At the DFT (PBEsol) level, InAl4Sb5 (100) (I-4) (19.7 Å thick film) shows an E_vac − E_CBM of 4.22 eV.

According to r2SCAN+SOC, germanium incorporated on the phosphorus sublattice (Ge_P) in rocksalt InP (sublattice concentration 1/16) has a density of states within about 0.4 eV of the Fermi energy of 0.441 states/eV per atom.

According to DFT (PBEsol), the (0001) surface of YPt2Pd3 (R-3m) (7.0 Å film) has a theoretical bandgap energy of 0.00 eV.

At the CAM-B3LYP level, W substituting for Cd in zinc-blende CdTe (F-43m) (1 in 16) (remark: doubtful) shows a theoretical largest Eg near the Fermi energy of 2.252 eV. When undoped CdTe (zinc blende, F-43m) is measured, the band gap is 1.5 eV.

At the HSE06 hybrid DFT level, Sr4RhAg2 (110) (C2/m) (8.8 Å thick film) shows a density of states within about 0.2 eV of the Fermi energy of 0.565 states/eV per atom.

According to r2SCAN meta-GGA, Si substituting for Sb (next to 3 Al and 1 Ga) in Ga3Al5As6Sb2 (Cm) (1 in 6) has a lattice constant a of 7.051 angstrom, a cell parameter along the b axis of 4.072 angstrom, a unit-cell parameter c of 26.96 angstrom, an avg. dopant–NN distance (4 neighbors) of 2.397 angstrom and a volume change per atom of -1.240 %.

According to HSEsol, CuPtSb (110) (F-43m) (10.7 Å thick film) has a vacuum work function of 4.86 eV.

At the DFT (PBEsol) level, SrPd2Sb (001) (Pnma) (9.5 Å thick film) shows a vacuum work function of 3.58 eV.